Simulation summary

Task: estimate the rVV10 result for a Ge dopant on a Ta site (Ge$_\text{Ta}$) in 1T-tantalum(IV) sulfide (P-3m1, No. 164) (sublattice concentration 1/9).
Answer: substitution energy E$_{sub}$ 2.19 eV